DFT results

Crystal	Symmetry	Theory	Canting-induced net magnetic moment per magnetic atom [μB]	Magnetic canting angle θ [deg]
La2IrO6	P21/c	r²SCAN with spin-orbit coupling	0.147	2.97